compound  space group  case  theory  remark  result
Cu2CdSiSe4  Pmn21  Nb substituting for Cd, 1 in 4  PBEsol+DMFT  -  largest local d moment surviving at long times in the paramagnet 1.768 Bohr magnetons; max. instantaneous d moment 2.187 Bohr magnetons
(110)-oriented monoclinic Ti2CrTe4 surface  C2/m  3.6 Å thin film  PBEsol+DMFT  -  calculated bandgap 0.00 eV
InPt2Y  -  (010) film, ca. 9 Å thick, in the ordered crystal's own setting  r2SCAN  -  electron work function 4.17 eV
tetragonal Ga4ZnBa2Ge3  P-4m2  neutral Ba vacancy, 30-site supercell, all Δμ = 0 relative to the elemental phases  PBEsol  doubtful  formation enthalpy 3.05 eV
Ca2Au2Zn  P4/mbm  (100) surface, 3.7 Å film  PBEsol  -  electron work function 2.87 eV
HfZrSe3Te  P-3m1  -  optB88-vdW  -  average DOS within approximately ±0.4 eV of the Fermi level 0.227 states/eV per atom
Ta3Mo  Immm  -  r2SCAN  -  a-axis lattice constant 3.241 Å; length of lattice vector b 4.634 Å; unit cell dimension c 9.247 Å
B20 RuGe  P213  Li substituting for Ru, 25% Li  PBEsol+DMFT  -  largest local d moment surviving at long times in the paramagnet 0.130 Bohr magnetons; max. instantaneous d moment 1.460 Bohr magnetons
AgCu  P4/nmm  -  r2SCAN+D3(BJ)  -  average DOS within approximately ±0.2 eV of the Fermi level 0.283 states/eV per atom
monoclinic ordered Hf0.5Ti0.5Se2  C2/m  sheet, 2-layer stack  HSE06+D3(BJ)  -  electron affinity 5.17 eV
orthorhombic Nb3Ge  Cmcm  -  HSE06  -  E_f -0.36 eV per atom
orthorhombic AuAgCs2Cl5F  Fmm2  -  HSE06  doubtful: two programs disagree under PBEsol  conduction-band effective mass 1.21 mₑ
monoclinic Rb2HOBr  P21/m  -  HSE06  -  shortest nearest-neighbor distance 0.961 Å
(001)-oriented orthorhombic MgCaS2 surface  Cmcm  10.9 Å thin film  PET-OMat-S (machine-learned potential)  -  surface energy γ 0.28 J/m2
RhPtNiAl3  P4mm  -  r2SCAN  -  average DOS within approximately ±0.4 eV of the Fermi level 0.373 states/eV per atom
trigonal Lu4Ag3LiTe8  P-3m1  -  HSE06  doubtful: the cell may not be fully relaxed  mixing enthalpy with respect to P-3m1 LiLuTe2 and P-3m1 AgLuTe2 1.715 meV per atom